Computed values

orthorhombic LaScO3, -0.8% isotropic strain within the (001) plane
functional: PBEsol
total energy per atom referenced to zero strain: 1.406 meV/atom
average in-plane stress (σ_xx + σ_yy)/2 (tensile > 0): -2.169 GPa

CoPd3 (space group P4/mmm), -1% biaxial strain in the (001) plane
functional: CHGNet 0.3.0 (machine-learned potential)
total energy per atom referenced to zero strain: 1.235 meV/atom
average in-plane stress (σ_xx + σ_yy)/2 (tensile > 0): -1.346 GPa